DFT results

Ge2Bi2TeSe5 [Cm] by r2SCAN+D3(BJ) → theoretical density 6.192 g/cm3, average nearest-neighbor distance 2.509 Å, unit-cell edge length a 6.984 Å, b-axis length 11.96 Å, cell length c 6.972 Å, lattice angle β of the conventional cell 91.06 °
Zn6S2Te3Se [P1] by DFT-HSE06 → calculated min. direct gap 2.157 eV, m_h* (harmonic average over directions) 0.343 mₑ
La2SnSi3Sb2 [Fmmm] by DFT-HSE06 (remark: doubtful: the cell and its end members may not have kept one structure) → formation energy referenced to the P4/mmm phases of LaSn2Sb and LaSi2Sb 31.96 meV atom⁻¹
Ti4ZnInO2 [P-6m2] by optB88-vdW → average volume per atom 13.8 Å3/atom